crystal, system, method, harmonic wavenumber [cm-1], anharmonic wavenumber (Morse estimate) [cm-1], harmonic wavenumber with D in place of H [cm-1]
"OH/H-terminated Si(100)-(2×1) (one of each per dimer, all OH on the same side of the dimer row)", "band of the Si-H stretch of SiH bonded to three Si (one mode per cell) at the reacting site before the step O-H* + HfCl4 → O-HfCl3* + HCl, cell area 1.2 nm²", r2SCAN+rVV10, 2149, 2067, 1545